{"formula": "orthorhombic MnW2B2(041) slab", "sg": "Cmmm", "xc": "r2SCAN meta-GGA", "surface energy per unit area [J m-2]": 3.08}
{"formula": "hexagonal CoMn3Sc2(10-10) slab", "sg": "P6_3/mmc", "case": "no spin", "xc": "DFT (PBEsol)", "surface energy per unit area [J m-2]": 2.37}
{"formula": "tetragonal MnGeSb2(110) slab", "sg": "I-42d", "xc": "r²SCAN+rVV10", "surface energy per unit area [J m-2]": 0.72}
{"formula": "Ti3W5Ir2", "sg": "P4/mmm", "case": "(105) surface", "xc": "r2SCAN meta-GGA", "surface energy per unit area [J m-2]": 2.84}